| Crystal | Space group | System | Method | Remark | Result |
|---|---|---|---|---|---|
| cubic AuBa₂P | Fm3̄m | - | DFT-PBEsol | - | directional harmonic mean hole mass ⟨1/mh*⟩⁻¹ 0.214 m₀; VRH shear modulus G 24.99 GPa; Young's modulus (Voigt–Reuss–Hill average) 62.99 GPa; c11 84.54 GPa; c12 23.43 GPa |
| SiBiTe3 | R-3 | - | PET-OMat-S+D3(BJ) (machine-learned potential) | without LO-TO splitting | highest Γ-point phonon frequency 476 cm^-1 |
| rhombohedral ClLi₂O₆Sc | R3̄ | - | DFT-PBEsol | doubtful | directional harmonic mean hole mass ⟨1/mh*⟩⁻¹ 2.178 m₀ |
| cubic AsCoZr | F4̄3m | (001) plane strained biaxially by -1.2% | DFT-r2SCAN | - | ΔE vs. the undeformed cell 5.126 meV/atom; ⟨σ∥⟩ (tension positive) -4.183 GPa |